Simulation summary

formula & case & theory & remark & shortest bond between an Ru atom of the adsorbate and an Ru atom of the surface [angstrom] & shortest interfacial C–Ru bond, adsorbate C to surface Ru [angstrom] & shortest interfacial O–Ru bond, adsorbate O to surface Ru [angstrom] & maximum Ru–C bond distance in the adsorbate [angstrom] & longest C-C bond length in the adsorbate [angstrom] & maximum C–O bond distance in the adsorbate [angstrom] \\
\hline
Ru(C2H5)Cp(CO)2 adsorbed on Ru(0001) precovered with 10.1 H per nm² & surface cell area 1.59 nm² & rev-vdW-DF2 & the search may have missed a lower arrangement of the layer & 2.75 & 1.95 & 2.15 & 2.32 & 1.51 & 1.27 \\